Simulation summary

RPBE//r2SCAN+rVV10 gives the reaction Al(OiPr)* + F* + iPrOH(g) → Al(OiPr)2* + HF(g) at the added Al atom (originally bonded to 5 F) on α-AlF3(01-12) + 1 AlF3 (1.92 nm^2 surface supercell) (remark: not checked against measurements) a reaction energy of the ligand's uptake of 0.67 eV. r2SCAN+rVV10 predicts that the reaction Sn(HCOO)3* + F* + HCOOH(g) → Sn(HCOO)4* + HF(g) at a top Sn atom (originally bonded to 5 O and 1 F) on fluorinated rutile SnO2(110) surface with F coverage of 9.3 nm⁻² (1.29 nm^2 surface supercell) (remark: not checked against measurements; a state may be metastable; sensitive to the slab's thickness) has a reaction energy of the ligand's uptake of 1.53 eV. rev-vdW-DF2//r2SCAN+rVV10 predicts that the reaction Hf(OCH3)3* + F* + CH3OH(g) → Hf(OCH3)4* + HF(g) at a top Hf atom (originally bonded to 6 F; already out on the surface, 6.3 Å from its lattice site) on fluorinated monoclinic HfO2(-111), with 18.3 F per nm² (in a rebuilt form of the surface, 1.31 nm² cell) (remark: not checked against measurements; includes a rearrangement of the surface; the surface has many rebuilt forms, and lower ones may exist; the surface is metastable, as it has a lower form) has a reaction energy of the ligand's uptake of 0.23 eV. RPBE//r2SCAN+rVV10 gives the reaction GaBr* + F* + HBr(g) → GaBr2* + HF(g) at a top Ga atom (originally bonded to 5 F) on GaF3(01-12) slab at its fivefold-coordinated site (2.01 nm^2 surface supercell) (remark: not checked against measurements; a state may be metastable) a reaction energy of the ligand's uptake of 0.56 eV.